Simulation summary

We ran LAK on r2SCAN geometries on an O atom (bonded to 2 In and 1 Ga; 3.75 Å from the defect) at an O vacancy with one H 4.3 Å away (charge -1; as H on metal; the missing O was bonded to 2 In and 2 Zn; the metals nearest to the vacant site are In at 1.7 Å, Zn at 1.9 Å, Zn at 2.0 Å, Zn at 2.6 Å and Zn at 3.3 Å) in amorphous indium gallium zinc oxide with an atomic ratio of In:Ga:Zn = 1:1:2 (remark: such values missed their lab check; a learned potential made the glass; it may ionize in a larger cell; metals trap two of the electrons, and in HSE06 such forms are almost never as stable as charge +1; includes a lasting rearrangement of the glass) and found that its ¹⁷O quadrupole coupling constant (C_Q) is 3.29 MHz.
When a phosphorus–hafnium defect pair (P_Si–Hf_Si) in β-silicon nitride (global-minimum configuration found for each charge state) is calculated with DD-r2SCAN (remark: not checked against measurements), the relaxation volume ΔV_rel of the -3 charge state, Fermi energy at the valence band edge is 14.8 Å^3, the relaxation volume for q = -3, EF at the CBM is 8.0 Å^3, the strain derivative of the defect formation energy, dE_f/dε, for biaxial tension in the (001) plane, q = -3, EF at the VBM is -558 meV/%, the dE_f/dε for uniaxial stress ∥ [100] (ε > 0 in tension, q = -3, EF = E_VBM, min. over orientations) is -249 meV/% and the max ∂E_form/∂ε for [100] uniaxial stress, tension positive, maximum taken over orientations, charge state q = -3, εF = VBM is -74 meV/%.
We ran LAK on r2SCAN geometries on an O atom (bonded to 3 Ga at 1.87 to 1.98 Å) in amorphous indium gallium zinc oxide with an atomic ratio of In:Ga:Zn = 2:3:1 (defect-free, melt-quenched sample 5) (remark: such values missed their lab check; a learned potential made the glass) and found that its ¹⁷O quadrupole coupling constant (C_Q) is 3.76 MHz.
We ran DFT (r2SCAN) on a sulfur–nitrogen defect pair (S_O–N_O) in β-gallium oxide (C2/m) (global-minimum configuration found for each charge state) (remark: its two charges lie on unlike sites or axes; not checked against measurements) and found that its (3+/+) defect level above the top of the valence band is 0.35 eV, its pressure derivative of the (+3/+1) level position above the valence-band maximum is -5 meV/GPa and its pressure coefficient of the (+3/+1) transition level relative to the conduction band, as depth below the CBM is 50 meV/GPa.
When Al(acac)(CH3)2(a) = Al(acac)(CH3)(a) + CH3(a) on Mo(111) (acac: acetylacetonate) is calculated with r2SCAN+rVV10//rev-vdW-DF2 (remark: this method puts whole depositions too far uphill), the reaction energy at infinite separation of the adsorbed species is -0.38 eV.
When an In atom (bonded to 6 O; 3.76 Å from the defect) (the higher in coupling of 2 such) at an O vacancy with one H 4.6 Å away (charge +1; as H on metal; the missing O was bonded to 1 In and 3 Zn; the metals nearest to the vacant site are Zn at 1.9 Å, Zn at 2.3 Å, In at 2.6 Å, Zn at 2.9 Å and Ga at 3.2 Å) in amorphous InGaZnO4 cooled from the melt at 270 K/ps is calculated with LAK on r2SCAN geometries (remark: such values missed their lab check, which had only other elements; a learned potential made the glass; includes a lasting rearrangement of the glass), the ¹¹⁵In quadrupolar coupling constant C_Q is -97 MHz.
We ran r2SCAN+rVV10 on Hf0.75Zr0.25O2:Mg (Pca2₁, 6.25% cation-site substitution, 3.12% of O sites vacant for charge balance) (mechanically free, single SQS configuration Hf23Zr7Mg2O62, uniform polarization flip, spacer layers turn polar and polar layers turn into spacers) (remark: not checked against measurements) and found that its polarisation switching barrier is 59.1 meV per formula unit, its E_reversed − E_initial (dopants fixed in place) is 38.6 meV per formula unit and its spontaneous polarisation along c, taken as half the switched charge is 45.6 μC/cm2.
We ran r2SCAN+rVV10 on the etch reaction CoF2(s) + 2 HCl(g) → CoCl2(g) + 2 HF(g) of bulk CoF2 (P42/mnm) and found that its net reaction energy per atom removed is 2.19 eV.
We ran ωB97M-V/SMD//B3LYP-D4 on Si-C scission in Si(OH)F2-CH2SiH3 by 2HF in water (SiC or SiCO cluster model) (explicit solvation by 3 extra waters, 1 molar etchant in preassociated form, associative channel) (remark: this method missed its lab check; B3LYP-D4 and ωB97M-V disagree, so the saddle may be misplaced) and found that its gas-phase electronic contribution to the activation free energy at 25 °C is 96.0 kJ/mol, its continuum solvation correction ΔΔG_solv to the free-energy barrier at 25 °C is -25.4 kJ/mol, its zero-point vibrational energy (ZPVE) contribution to the Gibbs energy of activation at 25 °C is 6.7 kJ/mol, its thermal enthalpy part of the Gibbs energy barrier at 25 °C is 0.3 kJ/mol and its entropic contribution (−TΔS‡) to the Gibbs free energy of activation at 25 °C is 55.2 kJ/mol.
When a C atom (bonded to 3 F and C; one of 2 alike) of intact adsorbed hexafluoroacetylacetone (enol) on clean (110) surface of InP (surface coverage 0.68 nm⁻²) is calculated with r2SCAN ΔSCF on r2SCAN+rVV10 geometries (remark: not checked against measurements; less sure, as electrons probably drifted into a level that the hole pulls down), the C 1s BE shift relative to the free Hhfac molecule (C bonded to 3 F and C), 2-atom average is -2.27 eV and the final-state (screening) part of the C 1s shift (relative to C bonded to 3 F and C in gaseous Hhfac, a mean over 2 such atoms) is -1.58 eV.
When the reaction Al(N(CH3)2)2(Cp)* → Al(N(CH3)2)2* + (Cp)* on Al/Cu-terminated θ-CuAl2(101) is calculated with r2SCAN+rVV10//rev-vdW-DF2 (remark: the same calculation in rev-vdW-DF2 missed its lab check; the saddle has no imaginary mode on a rigid slab), the transition-state energy relative to the gas-phase reactant is -2.32 eV.
When a Cl atom (in Cl2HSi; bonded to Si, and to Al of the surface) of reacted SiHCl3 (split into Cl2HSi (on Al) and Cl (on Al)) on bare Al(111) surface (surface coverage 0.91 nm⁻²) is calculated with r2SCAN ΔSCF on r2SCAN+rVV10 geometries (remark: its lab check passed, but had no case like this; other products may be lower), the EB(Cl 2p3/2) (EF = 0, calibrated to one experimental line) is 199.43 eV.
When Y on Zr's site next to a vacancy of O in HfZrO4 (Pc) (on the O site with 1 Hf + 2 Zr neighbours at a mean 2.11 Å, net spin 1 μB at charge +2 and 0 μB at charge +1) is calculated with DD-r2SCAN (remark: such values missed their lab check), the vertical emission energy for radiative capture of an electron by the defect in charge state +2 is 4.13 eV.
We ran hybrid DFT (HSE06) on a Si atom (bonded to 1 H at 1.48 Å, 2 O at 1.62 to 1.64 Å and 1 Si at 2.30 Å; bonded to the added H; at the interface) at interstitial H (charge -1; 1.0 Å into the amorphous SiO2 from the interface) in a stack of SiO2 on Si0.5Ge0.5(001) strained to Si (remark: one small model of the interface; the alloy is an ordered stand-in; includes a wider rearrangement of the stack; atoms move off their sites) and found that its ground-state intrinsic atomic orbital (IAO) charge on the silicon atom is 1.12 e.
When a freestanding (111)-oriented nonpolar Pbcn HfO2 thin film with a thickness of 5 cation layers (Miller indices referred to a 4.9 × 5.7 × 5.2 Å cell, under +3% biaxial strain, clean surfaces) is calculated with one-shot HSE06 on r2SCAN+rVV10 orbitals and geometries (remark: not checked against measurements; it may have no barrier to the lower form; only metastable), the E_surf (mean of both faces, relative to the equally strained crystal) is 1.3 J m⁻² and the energy above the unstrained bulk P21/c phase is 553.9 meV per cation.
We ran LAK on r2SCAN geometries on an O atom (of a hydroxyl; neighbours Ga at 2.00 Å (which has 5 O), In at 2.22 Å (6 O), In at 2.32 Å (5 O); H at 0.991 Å; 0.99 Å from the defect) at interstitial H (charge +1; as a hydroxyl; nearest metals Ga at 2.5 Å, Ga at 2.6 Å, In at 2.8 Å, Ga at 2.8 Å and In at 2.9 Å) in amorphous ternary oxide containing indium and gallium in a mole ratio of 1 to 5 (remark: such values missed their lab check; a learned potential made the glass) and found that its ¹⁷O quadrupole coupling constant (C_Q) is -5.24 MHz and its ηQ is 0.73.